According to rev-vdW-DF2, S_Ta in TaSi2(10-12) (Si-terminated, site depth 0.8 Å) (S displaced from the lattice site after relaxation) (remark: this method missed its lab check on pure metals; metastable, as the impurity lies lower away from the site) has a substitution energy (S taken from gaseous H2S minus H2, Ta returned to solid Ta) of 1.11 eV and a segregation energy (from the like site 4.2 Å deep, negative if this site is favored) of -2.66 eV.
According to RPBE on rescaled rev-vdW-DF2 geometries, a substitutional Ge impurity at a lattice site 2.4 Å beneath the (111) surface of Al (remark: the same calculation in rev-vdW-DF2 missed its lab check on pure metals) has a substitution energy (Ge taken from solid Ge, Al returned to solid Al) of 0.39 eV and a segregation energy (from the like site 4.7 Å deep, negative if this site is favored) of -0.05 eV.
According to r²SCAN+rVV10 on rescaled rev-vdW-DF2 geometries, Zn substituting for one Al atom in the first atomic layer of Al-terminated γ-TiAl(110) ((hkl) based on the 4-atom cell) (remark: the same calculation in rev-vdW-DF2 missed its lab check on pure metals; the slab may have a lower magnetic state) has a substitution energy (Zn taken from solid Zn, Al returned to solid Al) of 0.31 eV and a segregation energy (from the like site 5.5 Å deep, negative if this site is favored) of -0.14 eV.
According to BEEF-vdW on rescaled rev-vdW-DF2 geometries, Sb in place of one Pd atom 1.9 Å below the Pd(100) surface (remark: the same calculation in rev-vdW-DF2 missed its lab check on pure metals) has a substitution energy (Sb taken from gaseous SbH3 minus 3/2 H2, Pd returned to solid Pd) of -3.44 eV and a segregation energy (from the like site 3.9 Å deep, negative if this site is favored) of -0.07 eV.
According to r²SCAN+rVV10 on rescaled rev-vdW-DF2 geometries, one indium atom incorporated on the molybdenum sublattice of tetragonal MoSi2 at 3.1 Å below the silicon-terminated (112) face (remark: the same calculation in rev-vdW-DF2 missed its lab check on pure metals; metastable, as a structure with a displaced host atom lies lower) has a substitution energy (In taken from gaseous InH3 minus 3/2 H2, Mo returned to solid Mo) of 2.27 eV and a segregation energy (from the like site 5.0 Å deep, negative if this site is favored) of -0.60 eV.
According to RPBE on rescaled rev-vdW-DF2 geometries, Al substituting for one Ti atom at a depth of 5.1 Å in Si/Ti-terminated Ti5Si3(0001) (remark: the same calculation in rev-vdW-DF2 missed its lab check on pure metals; run without spin, though it may be magnetic) has a substitution energy (Al taken from solid Al, Ti returned to solid Ti) of 1.27 eV.
According to BEEF-vdW on rescaled rev-vdW-DF2 geometries, a substitutional Al impurity at a lattice site 0.3 Å beneath the (10-11) surface of Ru (remark: the same calculation in rev-vdW-DF2 missed its lab check on pure metals) has a substitution energy (Al taken from solid Al, Ru returned to solid Ru) of -1.50 eV and a segregation energy (from the like site 4.4 Å deep, negative if this site is favored) of -0.78 eV.
According to r²SCAN+rVV10 on rescaled rev-vdW-DF2 geometries, substitutional Ag at the Al site 4.1 Å below the Al/Co-terminated CoAl(110) surface (remark: the same calculation in rev-vdW-DF2 missed its lab check on pure metals; the slab may have a lower magnetic state) has a substitution energy (Ag taken from solid Ag, Al returned to solid Al) of 3.30 eV.
According to r²SCAN+rVV10 on rescaled rev-vdW-DF2 geometries, substitutional Pt on one Si site 0.5 Å below the Si-terminated (112) surface of tetragonal WSi2 (remark: the same calculation in rev-vdW-DF2 missed its lab check on pure metals) has a substitution energy (Pt taken from solid Pt, Si returned to solid Si) of -0.48 eV and a segregation energy (from the like site 4.4 Å deep, negative if this site is favored) of -2.59 eV.
According to RPBE on rescaled rev-vdW-DF2 geometries, Ag_Ir in IrSi(011) (Si-terminated, site depth 0.6 Å) (indices refer to a cell with b < a < c) (remark: the same calculation in rev-vdW-DF2 missed its lab check on pure metals) has a substitution energy (Ag taken from solid Ag, Ir returned to solid Ir) of 1.04 eV and a segregation energy (from the like site 3.5 Å deep, negative if this site is favored) of -0.41 eV.
According to r²SCAN+rVV10 on rescaled rev-vdW-DF2 geometries, a substitutional Ni impurity at a lattice site 4.1 Å beneath the (111) surface of Cu (remark: the same calculation in rev-vdW-DF2 missed its lab check on pure metals) has a substitution energy (Ni taken from ferromagnetic solid Ni, Cu returned to solid Cu) of -0.01 eV.
At the BEEF-vdW on rescaled rev-vdW-DF2 geometries level, a substitutional Ru impurity at a lattice site 1.8 Å beneath the (100) surface of Ir (remark: the same calculation in rev-vdW-DF2 missed its lab check on pure metals; the real surface reconstructs, unlike this one) shows a substitution energy (Ru taken from solid Ru, Ir returned to solid Ir) of -0.21 eV and a segregation energy (from the like site 3.8 Å deep, negative if this site is favored) of -0.11 eV.
According to r²SCAN+rVV10 on rescaled rev-vdW-DF2 geometries, Si in place of one Ta atom 1.3 Å below the Al-terminated Al3Ta(110) surface (Si relaxes off the site) (remark: the same calculation in rev-vdW-DF2 missed its lab check on pure metals) has a substitution energy (Si taken from solid Si, Ta returned to solid Ta) of 2.49 eV and a segregation energy (from the like site 4.0 Å deep, negative if this site is favored) of -0.28 eV.
According to RPBE on rescaled rev-vdW-DF2 geometries, the Si-terminated NiSi2(111) surface with one Si atom at 3.0 Å depth replaced by N (N displaced from the lattice site after relaxation) (remark: the same calculation in rev-vdW-DF2 missed its lab check on pure metals) has a substitution energy (N taken from gaseous NH3 minus 3/2 H2, Si returned to solid Si) of 3.22 eV and a segregation energy (from the like site 4.6 Å deep, negative if this site is favored) of -0.07 eV.
At the r²SCAN level, Cu on Ru's site in amorphous Ru46W28N26 (mean over sites) (remark: not checked against measurements; a learned potential made the glass; only 2 sites gave a value) shows a substitution energy (against bulk Cu and bulk Ru) of 0.46 eV.
According to RPBE on rescaled rev-vdW-DF2 geometries, Mo in place of one Co atom in the top plane of the ferromagnetic Co(0001) surface (remark: the same calculation in rev-vdW-DF2 missed its lab check on pure metals) has a substitution energy (Mo taken from solid Mo, Co returned to ferromagnetic solid Co) of 0.89 eV and a segregation energy (from the like site 4.0 Å deep, negative if this site is favored) of 0.19 eV.